Simulation summary

* Tl6TeS2 in P31m: r2SCAN+rVV10 tellurium 5p band centre (filled states only, valence band top at zero) -1.56 eV, n(S 3p) per atom summed over filled states 4.6, sulfur 3p band centre (filled states only, valence band top at zero) -2.31 eV
* CrPSe3S in C2/m: r2SCAN+rVV10 sulfur 3p band centre (filled states only, valence band top at zero) -3.86 eV
* Ga3AsTeSe2 in Cm: r2SCAN+rVV10 selenium 4p band centre (filled states only, valence band top at zero) -2.98 eV
* C7H6BrCl in Pna21: r2SCAN+rVV10 chlorine 3p band centre (filled states only, valence band top at zero) -2.70 eV
* SrAgBiS3 in P21/m: r2SCAN+rVV10 sulfur 3p band centre (filled states only, valence band top at zero) -2.48 eV
* CsLu2CuS4 in Cmcm: r2SCAN meta-GGA copper 3d band centre (filled states only, valence band top at zero) -1.86 eV, n(S 3p) per atom summed over filled states 4.9, sulfur 3p band centre (filled states only, valence band top at zero) -3.13 eV
* Rb2AgPuBr6 in P21/c: r2SCAN+U plutonium 5f band centre (filled states only, valence band top at zero) -0.65 eV, n(Br 4p) per atom summed over filled states 5.5, bromine 4p band centre (filled states only, valence band top at zero) -2.12 eV
* PuBr2Cl5 in C2/m: r2SCAN+rVV10 chlorine 3p band centre (filled states only, valence band top at zero) -2.39 eV
* MnGa2Br2Cl6 in C2/m: r2SCAN+U+rVV10 bromine 4p band centre (filled states only, valence band top at zero) -0.84 eV, n(Cl 3p) per atom summed over filled states 5.4, chlorine 3p band centre (filled states only, valence band top at zero) -2.26 eV
* ThSe2Cl2 in C2/m: r2SCAN+rVV10 chlorine 3p band centre (filled states only, valence band top at zero) -3.69 eV
* RbUH2Br8 in P-1: r2SCAN+rVV10 hydrogen 1s band centre (filled states only, valence band top at zero) -5.21 eV, n(Br 4p) per atom summed over filled states 5.2, bromine 4p band centre (filled states only, valence band top at zero) -1.75 eV
* CoFeAlS4 in P4122: r2SCAN meta-GGA sulfur 3p band centre (filled states only, valence band top at zero) -3.91 eV
* C6H18Cl4P2Re in P21/c: r2SCAN+rVV10 hydrogen 1s band centre (filled states only, valence band top at zero) -5.24 eV, n(Cl 3p) per atom summed over filled states 5.4, chlorine 3p band centre (filled states only, valence band top at zero) -2.82 eV